DFT results

Calculations on Hf4LiTe8 (C2/m, monoclinic) with r²SCAN+rVV10 yield a reflectance difference between polarizations at 555 nm of 16 points.
With r2SCAN meta-GGA, we obtain for CoZn (Pmma) a net magnetization of 0.0 μB/atom.